At the r²SCAN level, the H atom at the [1-210]-axis symmetric tilt grain boundary on the (10-13) plane of hcp Ru (Ru substitutional site, 0.5 Å off the boundary plane, 1 solute/0.67 nm²) (remark: this method missed its lab check; the solute relaxes over 1 Å off that site) shows a solute segregation energy, referenced to an interstitial site in bulk Ru (negative values favour segregation) of 1.51 eV.